trigonal C1 Si1 Sn2 (P3m1, #156) was studied in LDA, where its density of electronic states g(E) within roughly 0.2 eV on either side of the Fermi level equals 0.189 states/eV per atom.
orthorhombic Au1 Ca2 (Cmce, #64) (-0.5% uniaxial strain along [100]) was studied in HISS, where its density of electronic states g(E) within roughly 0.2 eV on either side of the Fermi level equals 0.594 states/eV per atom.
orthorhombic Cd1 La2 Zn1 (Pmm2, #25) (on the lattice of La2ZnIn) was studied in SOGGA, where its density of electronic states g(E) within roughly 0.2 eV on either side of the Fermi level equals 0.945 states/eV per atom and its average v$_{F}$ equals 2.990 10⁵ m/s.
Within LDA, BaSrCu (I4mm) is found to have a density of electronic states g(E) within roughly 0.2 eV on either side of the Fermi level of 0.957 states/eV per atom and an average v$_{F}$ of 3.506 10⁵ m/s.
Within r2SCAN-L, tetragonal Sb1 Se1 Y1 (I4/mmm, #139) is found to have a density of electronic states g(E) within roughly 0.2 eV on either side of the Fermi level of 0.063 states/eV per atom.
Within HSE06, Cu2Ni (Cmcm) (on the lattice of Cu2Al) is found to have a density of electronic states g(E) within roughly 0.2 eV on either side of the Fermi level of 0.251 states/eV per atom.
orthorhombic Cu1 Pt1 Ru1 Ta1 (Pmmm, #47) was studied in r²SCAN, where its density of electronic states g(E) within roughly 0.2 eV on either side of the Fermi level equals 0.183 states/eV per atom, its average v$_{F}$ equals 5.170 10⁵ m/s, its intraband plasma frequency ω$_{p}$ (isotropic average) equals 3.397 eV and its direction-averaged ρλ equals 29.49 10⁻¹⁶ Ω m².
tetragonal Ag2 Ba1 Si2 (I4/mmm, #139) (+1% biaxial strain in the (110) plane) was studied in PBEsol, where its density of electronic states g(E) within roughly 0.2 eV on either side of the Fermi level equals 0.361 states/eV per atom, its ΔE vs. the undeformed cell equals 1.802 meV atom⁻¹ and its mean biaxial stress (tension positive) equals 1.360 GPa.
Within LDA, hexagonal Al1 Au1 (P6$_{3}$/mmc, #194) (on the lattice of AuSn) is found to have a density of electronic states g(E) within roughly 0.2 eV on either side of the Fermi level of 0.506 states/eV per atom and an average v$_{F}$ of 8.569 10⁵ m/s.
Ti$_{2}$AlC MAX phase was studied in HSE06, where its density of electronic states g(E) within roughly 0.2 eV on either side of the Fermi level equals 0.246 states/eV per atom.
TaNbAsP (Imm2) was studied in LDA, where its density of electronic states g(E) within roughly 0.2 eV on either side of the Fermi level equals 0.144 states/eV per atom.
Within PBEsol, orthorhombic C1 Nb2 Si1 (Pmn2$_{1}$, #31) is found to have a density of electronic states g(E) within roughly 0.2 eV on either side of the Fermi level of 0.366 states/eV per atom, a Hill shear modulus of 98.07 GPa, an E$_{VRH}$ of 250.5 GPa, a VRH Poisson's ratio of 0.277, a polycrystalline P-wave velocity of 6.870 km/s and a polycrystalline transverse sound velocity of 3.815 km/s.
Within HSE06, tetragonal Au3 Ba1 In1 (I4mm, #107) is found to have a density of electronic states g(E) within roughly 0.2 eV on either side of the Fermi level of 0.328 states/eV per atom.
LiMoOsGa (F-43m) (on the lattice of LiMoOsAl) was studied in PBEsol, where its density of electronic states g(E) within roughly 0.2 eV on either side of the Fermi level equals 0.136 states/eV per atom.
Within vdW-DF-cx+U, cubic Ba2 Ce1 O6 Ru1 (Fm-3m, #225) is found to have a density of electronic states g(E) within roughly 0.2 eV on either side of the Fermi level of 0.352 states/eV per atom, an electron spin polarization in an energy window around E$_{F}$ of -93.87 % and a highest spin moment of any atom of 1.387 μ_B.
Within EV93, rhombohedral Al1 La1 N4 Sc2 (R3m, #160) (on the lattice of YSc2AlN4) is found to have a density of electronic states g(E) within roughly 0.2 eV on either side of the Fermi level of 0.033 states/eV per atom.